DFT results

r2SCAN gives Ce2PbH2 (space group I4/mmm, #139) an average net Bader charge per Ce atom of 1.41 e, an average net Bader charge per Pb atom of -1.42 e and an average net Bader charge per H atom of -0.70 e.
r2SCAN shifted to the HSE06 gap predicts that LiRhP2O7 (space group P21) has a refractive index (589 nm, 49° from c) of 1.78, an index of refraction along b at a wavelength of 589 nm of 1.84 and a n (λ = 589 nm, E at 31° to a) of 1.87.
r2SCAN+U+rVV10 gives RbSn2VBr8 (space group P-1, #2) an avg. Bader vol. (Rb) of 29.2 Å^3, an avg. Bader vol. (Sn) of 24.7 Å^3, an avg. Bader vol. (V) of 10.3 Å^3 and an avg. Bader vol. (Br) of 37.2 Å^3.
r2SCAN gives SrMgPd (space group P4/nmm, #129) an optical absorption per unit volume of a small spherical particle in water between 400 and 700 nm of 33 μm²/μm³ and an optical absorption per unit volume of a small spherical particle in water between 700 and 1350 nm of 4.0 μm²/μm³.